We ran DFT-r2SCAN on tetragonal V₂ReRu (space group P4/mmm) and found that its real part of the dielectric constant at a wavelength of 633 nm is 3.0 and its dielectric loss factor ε″ at 633 nm wavelength is 34.

We ran DFT-r2SCAN on MnPd3 (space group I4/mmm) and found that its real part of the dielectric constant at a wavelength of 633 nm is -0.86 and its dielectric loss factor ε″ at 633 nm wavelength is 26.

We ran DFT-r2SCAN on orthorhombic Y₂Mg₃In₄ (space group Cmce) and found that its real part of the dielectric constant at a wavelength of 633 nm is -6.0 and its dielectric loss factor ε″ at 633 nm wavelength is 22.

We ran DFT-r2SCAN on tetragonal MgTi₂Ga₂ (space group P4/mbm) and found that its real part of the dielectric constant at a wavelength of 633 nm is -0.36 and its dielectric loss factor ε″ at 633 nm wavelength is 17.

We ran DFT-r2SCAN on Sc4Pt3 (space group R-3) and found that its real part of the dielectric constant at a wavelength of 633 nm is -5.4 and its dielectric loss factor ε″ at 633 nm wavelength is 13.

We ran DFT-r2SCAN on monoclinic La₃Ga₄Si₄ (space group C2/m) and found that its real part of the dielectric constant at a wavelength of 633 nm is -2.1 and its dielectric loss factor ε″ at 633 nm wavelength is 20.

We ran DFT-r2SCAN on orthorhombic Ir₄ZnB₃ (space group Pmmm) and found that its real part of the dielectric constant at a wavelength of 633 nm is 5.0 and its dielectric loss factor ε″ at 633 nm wavelength is 14.

We ran DFT-r2SCAN on CoAgAl2 (space group P4/mmm) and found that its real part of the dielectric constant at a wavelength of 633 nm is 2.0 and its dielectric loss factor ε″ at 633 nm wavelength is 16.

We ran DFT-r2SCAN on tetragonal CaMg₂Ag₂ (space group I4/mmm) and found that its real part of the dielectric constant at a wavelength of 633 nm is -18 and its dielectric loss factor ε″ at 633 nm wavelength is 6.0.

We ran DFT-r2SCAN on orthorhombic Ta₅VMo₆ (space group Immm) and found that its real part of the dielectric constant at a wavelength of 633 nm is -2.2 and its dielectric loss factor ε″ at 633 nm wavelength is 18.

We ran DFT-r2SCAN on V3Mn (space group Cmcm) and found that its real part of the dielectric constant at a wavelength of 633 nm is 1.9 and its dielectric loss factor ε″ at 633 nm wavelength is 26.

When LaPdZn4 (space group Pmma) is calculated with DFT-r2SCAN, the real part of the dielectric constant at a wavelength of 633 nm is -7.4 and the dielectric loss factor ε″ at 633 nm wavelength is 21.

We ran DFT-r2SCAN on TiTa2C2 (space group C2/c) and found that its real part of the dielectric constant at a wavelength of 633 nm is 4.3 and its dielectric loss factor ε″ at 633 nm wavelength is 20.

When ScMgRh2Ga2 (space group P-3m1) is calculated with DFT-r2SCAN, the real part of the dielectric constant at a wavelength of 633 nm is -3.7 and the dielectric loss factor ε″ at 633 nm wavelength is 20.

When hexagonal Ca₅Ag₃ (space group P6₃/mcm) is calculated with DFT-r2SCAN, the real part of the dielectric constant at a wavelength of 633 nm is -13 and the dielectric loss factor ε″ at 633 nm wavelength is 6.0.

When tetragonal Mg₂InGa₈ (space group P4/mmm) is calculated with DFT-r2SCAN, the real part of the dielectric constant at a wavelength of 633 nm is -42 and the dielectric loss factor ε″ at 633 nm wavelength is 29.

We ran DFT-r2SCAN on Sc2ZrP2 (space group P4/mbm) and found that its real part of the dielectric constant at a wavelength of 633 nm is 7.0 and its dielectric loss factor ε″ at 633 nm wavelength is 16.

When tetragonal MgTa₂Pd₉ (space group P4/mmm) is calculated with DFT-r2SCAN, the real part of the dielectric constant at a wavelength of 633 nm is 14 and the dielectric loss factor ε″ at 633 nm wavelength is 39.

We ran DFT-r2SCAN on trigonal ordered Na₂Ba₀.₂₅Sr₀.₇₅ (space group P3m1) and found that its real part of the dielectric constant at a wavelength of 633 nm is -8.3 and its dielectric loss factor ε″ at 633 nm wavelength is 2.6.

When ZrMnPt6 (space group P4/mmm) is calculated with DFT-r2SCAN, the real part of the dielectric constant at a wavelength of 633 nm is 10 and the dielectric loss factor ε″ at 633 nm wavelength is 34.

We ran DFT-r2SCAN on trigonal SrAu₈Bi₃ (space group P3m1) and found that its real part of the dielectric constant at a wavelength of 633 nm is -7.8 and its dielectric loss factor ε″ at 633 nm wavelength is 31.

When PdAg5Au6 (space group C2/m) is calculated with DFT-r2SCAN, the real part of the dielectric constant at a wavelength of 633 nm is -11 and the dielectric loss factor ε″ at 633 nm wavelength is 6.1.

When orthorhombic Ca₂Ni₃Si₅ (space group Ibam) is calculated with DFT-r2SCAN, the real part of the dielectric constant at a wavelength of 633 nm is -2.8 and the dielectric loss factor ε″ at 633 nm wavelength is 12.

When rhombohedral dihafnium nitride (space group R3̄m) is calculated with DFT-r2SCAN, the real part of the dielectric constant at a wavelength of 633 nm is -0.63 and the dielectric loss factor ε″ at 633 nm wavelength is 20.